Calculations on the (201) facet of Zr₃P (Pnma, #62) with GGA-PBEsol yield a vacuum work function of 3.70 eV.